Computed values

crystal  system  theory  remark  result
amorphous Si3N4 with 4.3 NH2 and 4.3 NH per nm²  reaction NH2* + EtSH → SEt* + NH3 (EtSH = ethanethiol), 1.16 nm² cell, gas at 10 Pa  transition-state theory on r²SCAN+rVV10  this method missed its lab check on sticking probabilities; its edge-sharing tetrahedra may be unusually reactive; one patch of a glass that a learned potential made; the slab has a lower form  Arrhenius activation energy referenced to the adsorbed state at 250 °C 1.16 eV; log₁₀ of the Arrhenius prefactor for the surface reaction starting from the adsorbed state, in s⁻¹, at 250 °C 11.8; lg(k/s⁻¹) for the reaction starting from the adsorbed state, 250 °C 0.5; log10 of the rate constant of the reverse reaction in s⁻¹ at 250 °C 0.4; log10 γ (γ = reaction probability per collision) at 250 °C -10.5
α-cristobalite SiO2(101) with 4.9 NH2 per nm²  reaction N-H* + SiMe3(NMe2) → N-SiMe3* + HNMe2 (SiMe3(NMe2) = (dimethylamino)trimethylsilane), 1.63 nm² cell, gas at 10 Pa  transition-state theory on r²SCAN+rVV10  this method missed its lab check on sticking probabilities; the slab has a lower form; the surface is metastable, as it has a lower form  Arrhenius activation energy referenced to the adsorbed state at 250 °C 1.30 eV; log₁₀ of the Arrhenius prefactor for the surface reaction starting from the adsorbed state, in s⁻¹, at 250 °C 10.5; lg(k/s⁻¹) for the reaction starting from the adsorbed state, 250 °C -2.0; log10 of the rate constant of the reverse reaction in s⁻¹ at 250 °C -3.7; log10 γ (γ = reaction probability per collision) at 250 °C -13.9
bare (110) face of tungsten  reaction Mo(CO)6 → Mo(CO)5* + CO* at a full inhibitor layer of ethanol (bound by EtOH → C2H5O* + ½ H2; 6.7 per nm²), less one molecule per cell,, 1.48 nm² periodic slab, gas held at 10 Pa  transition-state theory on optB88-vdW//r²SCAN+rVV10  not checked against measurements; from a constrained structure, not a true saddle; the inhibitors move aside, over an unknown barrier; the reference layer relaxed to a lower form; the top may be a constrained point on the way into the layer; with estimated vibrations  Arrhenius activation energy referenced to the adsorbed state at 250 °C 2.36 eV; lg(k/s⁻¹) for the reaction starting from the adsorbed state, 250 °C -12.4; log10 γ (γ = reaction probability per collision) at 250 °C -25.9